At the r2SCAN level, Ni5PtZn2 [P-4m2] shows a maximum on-site magnetic moment of 0.80 Bohr magnetons, a magnetisation μ_0M of 0.39 T and a Fermi-level spin polarization magnitude of 61 %.
According to HSE06, Ba3Fe2O7 [Cmcm] has a maximum on-site magnetic moment of 3.77 Bohr magnetons, a magnetisation μ_0M of 0.00 T and an E(lowest non-FM order) − E(FM) of 0.0 meV per magnetic atom.
At the r2SCAN level, BaPa2VN5 [Immm] shows a maximum on-site magnetic moment of 1.01 Bohr magnetons, a magnetisation μ_0M of 0.00 T and an E(lowest non-FM order) − E(FM) of -48 meV per magnetic atom.
According to r2SCAN, Na2Mn5As4 [R-3m] (remark: the magnetic order is undecided) has a maximum on-site magnetic moment of 4.41 Bohr magnetons, a magnetisation μ_0M of 0.26 T and an E(lowest non-FM order) − E(FM) of -315.1 meV per magnetic atom.
According to r2SCAN, UCuSn [P63/mmc] has a maximum on-site magnetic moment of 2.70 Bohr magnetons, a magnetisation μ_0M of 0.00 T, a Fermi-level spin polarization magnitude of 0.0 % and an E(lowest non-FM order) − E(FM) of -12 meV per magnetic atom.
At the r2SCAN level, GdRu4Sn4Sb2 [I-42m] shows a maximum on-site magnetic moment of 7.07 Bohr magnetons, a magnetisation μ_0M of 0.00 T, a Fermi-level spin polarization magnitude of 0.0 % and an E(lowest non-FM order) − E(FM) of -1 meV per magnetic atom.
At the r2SCAN level, GdRuPH [P4/nmm] shows a maximum on-site magnetic moment of 6.91 Bohr magnetons, a magnetisation μ_0M of 1.43 T, a Fermi-level spin polarization magnitude of 13 % and an E(lowest non-FM order) − E(FM) of 8 meV per magnetic atom.
According to r2SCAN, Heusler Rh2MnSi has a maximum on-site magnetic moment of 3.82 Bohr magnetons, a magnetisation μ_0M of 1.11 T, a Fermi-level spin polarization magnitude of 85 % and an E(lowest non-FM order) − E(FM) of 32 meV per magnetic atom.